Computed values

r2SCAN with hybrid band edges predicts that an a-Si0.6Hf0.4O2 gate dielectric on GaN (remark: a learned potential made the glass; this method failed a lab check: barrier for electrons) has a band offset CBM(Si0.6Hf0.4O2) − CBM(GaN) of 3.202 eV.
r2SCAN+rVV10 with HSE06 band edges gives Sb (0001) on top of BiOCl (001) an n-SBH of 0.16 eV.